compound  space group  case  functional  a [angstrom]  c [angstrom]  average nearest-neighbor distance at the 4-coordinate dopant site [angstrom]  lattice volume change on a per-atom basis [%]
ordered In₀.₁₂₅Ga₀.₂₅Al₀.₆₂₅N  P4̄2m, no. 111  point defect Hg_Al (site 2 of 2), 1/10 substitution  PBE  4.551  9.180  2.219  3.240